ordered Hf$_{0.5}$Zr$_{0.5}$O$_{2}$ [P$\bar{1}$], As interstitial, atomically ordered alloy by DD-RSH-CAM => distance from the As atom to its nearest neighbour, O (charge +5) 1.73 Å, distance from the As atom to its nearest neighbour, O (charge +3) 1.71 Å, distance from the As atom to its nearest neighbour, O (charge +1) 2.02 Å, distance from the As atom to its nearest neighbour, O (charge -1) 1.88 Å, distance from the As atom to its nearest neighbour, Zr (charge -3) 2.51 Å
rhombohedral YOF [R-3m], As on F's site by r2SCAN => distance from the As atom to its nearest neighbour, O (charge +4) 1.79 Å, displacement of the As atom from the lattice site (charge +4) 0.39 Å, distance from the As atom to its nearest neighbour, O (charge +2) 1.88 Å, displacement of the As atom from the lattice site (charge +2) 0.38 Å, distance from the As atom to its nearest neighbour, O (charge +1) 2.01 Å, displacement of the As atom from the lattice site (charge +1) 1.89 Å